Calculated properties

transition-state theory on optB88-vdW//r2SCAN+rVV10 gives (cyclopentadienyl)tris(dimethylamido)zirconium adsorbed on a full inhibitor layer of butanethiol (bound by BuSH → C4H9S* + ½ H2; 6.1 per nm²), less one molecule per cell, on W (110), bare (supercell area 1.48 nm², p_gas = 10 Pa) (remark: not checked against measurements; the reference layer relaxed to a lower form; with estimated vibrations) a base-10 logarithm of the equilibrium fractional coverage of the intact adsorbate at 250 °C, without reactions of -7.9. transition-state theory on rev-vdW-DF2//r2SCAN+rVV10 gives HfCl4 adsorbed on a full inhibitor layer of butanethiol (bound by BuSH + NH2* → C4H9S* + NH3; 3.8 per nm²), less one molecule per cell, on monoclinic HfO2(001) after amination to coverages of 3.8 nm⁻² bridging NH2 and 3.8 nm⁻² bridging OH (supercell area 1.06 nm², p_gas = 10 Pa) (remark: not checked against measurements; the slab has a lower form; with estimated vibrations) a base-10 logarithm of the equilibrium fractional coverage of the intact adsorbate at 250 °C, without reactions of 0.0. transition-state theory on rev-vdW-DF2//r2SCAN+rVV10 predicts that dicarbonyl(cyclopentadienyl)(ethyl)ruthenium adsorbed on a full inhibitor layer of bis(dimethylamino)dimethylsilane (bound by SiMe2(NMe2)2 → SiC4H12N* + C2H6N*; 1.1 per nm²) on bare TiN(100) (1.78 nm² cell, gas at 10 Pa) (remark: not checked against measurements; its electronic state is in doubt; with estimated vibrations) has a base-10 logarithm of the equilibrium fractional coverage of the intact adsorbate at 250 °C, without reactions of -8.2. transition-state theory on optB88-vdW//r2SCAN+rVV10 gives (1,3-cyclohexadiene)(methylcyclopentadienyl)iridium adsorbed on SiOCH, modeled as methylated amorphous SiO2 with 2.8 Si-CH3 and 1.4 OH per nm² (supercell area 1.45 nm², p_gas = 10 Pa) (remark: not checked against measurements; one patch of a glass that a learned potential made; the slab may have a lower form) a base-10 logarithm of the equilibrium fractional coverage of the intact adsorbate at 250 °C, without reactions of -5.5.